{"compound": "MeCHO adsorbed on Mo(110), with half a layer of O in threefold hollows (2×1)", "system": "intact molecule, surface coverage 0.89 nm^-2", "method": "rev-vdW-DF2", "d_min(O_ads-Mo_surf) [Å]": 2.06}
{"compound": "MoO2Cl2 on bare beta-Mo2N(001)", "system": "intact molecule, surface coverage 0.69 nm^-2", "method": "rev-vdW-DF2", "remark": "the surface is metastable, as it has a lower form", "d_min(O_ads-Mo_surf) [Å]": 1.98}